1. Ru(OH) adsorbed on RuAl(110) exposing both Al and Ru atoms: rev-vdW-DF2 shortest Ru_ads–Ru_surf distance 2.34 Å, shortest Ru–Al bond length between adsorbate and surface 2.62 Å, Ru-O bond length of the adsorbed species 1.89 Å, O-H bond length of the adsorbed species 0.97 Å
2. Ru(dmpd) adsorbed on Ru(10-15) precovered with 13.3 O per nm², 1.35 nm² cell, dmpd: 2,4-dimethylpentadienyl: rev-vdW-DF2 (remark: the search may have missed a lower arrangement of the layer) shortest Ru_ads–Ru_surf distance 2.80 Å, longest intra-adsorbate Ru-C bond length 2.22 Å, longest C-C bond length in the adsorbate 1.50 Å